We ran PBEsol on r2SCAN+rVV10 geometries on a shorted metal-ferroelectric-metal structure of Pca2_1 Hf₀.₅Zr₀.₅O₂(001) with N-terminated TiN(111) as top and bottom electrodes (8 cation planes thick, ordered alloy, rock-salt TiN strained to fit the film, abrupt single-domain model, polarization counted from cubic fluorite, with 1/2 O removed for each outermost cation at its top interface) (remark: not checked against measurements; an electrode reconstructed; such voltages were far off in lab checks, mostly with the wrong sign) and found that its built-in potential at zero displacement field (top minus bottom electron barrier) is -0.66 V.